Computed values

DFT (PBEsol) predicts that Na4Li2CdBr8 (I4/mmm) has an effective mass of electrons of 0.38 m₀.
RPBE predicts that hexagonal NaBi4O6I (P6/mmm) has an effective mass of electrons of 0.31 m₀.
PBE+D3(BJ) predicts that a sheet of In3Se2S (Cm) (2 layers) has an effective mass of electrons of 0.17 m₀.
DFT-LDA gives orthorhombic Sn2AsBr (Pmn21) (remark: doubtful: the gap is so narrow that the bands may be inverted) an effective mass of electrons of 0.20 m₀.
PBE+D3(BJ) predicts that WSSe (P-3m1) has an effective mass of electrons of 0.49 m₀.
r2SCAN+D3(BJ) gives tetragonal MgBiSbO6 (P42nm) an effective mass of electrons of 0.25 m₀.
DFT (PBE) gives tetragonal ordered Ba3Hf0.5Ti0.5O5 (I-42m) (remark: doubtful) an effective mass of electrons of 1.15 m₀.
PBE+D3 gives a free-standing 2D crystal of rhombohedral BiSbTe3 (R3m) (2 layers) an effective mass of electrons of 0.09 m₀.
DFT (PBE) predicts that CaMgH4 (P21/m) has an effective mass of electrons of 0.79 m₀.
DFT (PBEsol) predicts that rhombohedral K3SbSe4 (R3c) has an effective mass of electrons of 0.63 m₀.
DFT (PBE) predicts that tetragonal ordered CsCl0.2Br0.8 (I4/m) has an effective mass of electrons of 0.36 m₀.
DFT (PBEsol) gives orthorhombic ordered PbS0.5Te0.25Se0.25 (Fmm2) (remark: doubtful: the gap is so narrow that the bands may be inverted) an effective mass of electrons of 0.17 m₀.
MS2 gives a free-standing 2D crystal of hexagonal WS2 (P63/mmc) (3 layers) an effective mass of electrons of 0.57 m₀.
DFT (PBE) gives trigonal SrBiSbO6 (P312) an effective mass of electrons of 0.45 m₀.
optB86b-vdW predicts that W2MoS3Se3 (Cm) (remark: doubtful) has an effective mass of electrons of 0.55 m₀.
PW91 gives orthorhombic CdZnGeO4 (Pmma) an effective mass of electrons of 0.18 m₀.